First-principles data

crystal & space group & case & theory & result \\
\hline
Al$_{4}$GeSb$_{2}$Te & I-42m & temperature: 300 & Boltzmann equation in the hybrid HSE06+D3 & mean lattice thermal conductivity at 300 K by the Boltzmann equation in HSE06 30.49 W/(m K); lattice thermal conductivity in its worst direction at 300 K by the Boltzmann equation in HSE06 28.84 W/(m K); ratio of the best direction's lattice thermal conductivity to the worst's at 300 K by the Boltzmann equation in HSE06 1.09; mean width of the phonons, as a share of their frequency, at 300 K by the Boltzmann equation in HSE06 0.47 %; share of the lattice thermal conductivity that is tunnelling between modes at 300 K by the Boltzmann equation in HSE06 0.33 % \\
LiMgIn & Cmcm & - & r²SCAN & volume 21 Å³/atom \\
Ag$_{5}$Au$_{4}$Zn$_{2}$(101) slab & P2/m & - & r²SCAN & surface energy 0.9 J/m2 \\
Ni3RhZn4 & Pmmm & - & isotropic Eliashberg theory in r2SCAN & superconducting temperature by isotropic Eliashberg theory in r2SCAN, with any correction for spin-orbit coupling 0.0 K \\
Ti6Ga4N & C2221 & - & r²SCAN & volume 15 Å³/atom \\
ordered MgSe$_{0.75}$S$_{0.25}$ & R3m & - & a fit to the RPA's screening (on r2SCAN's bands) & inverse range of the screening 1.15 Å⁻¹ \\
BaCuInF$_{7}$ & C2/c & - & r²SCAN & formation energy -3.0 eV/atom \\
PbSb$_{2}$O$_{6}$ & P-31m & - & r²SCAN & electronic permittivity by r2SCAN 4.09 \\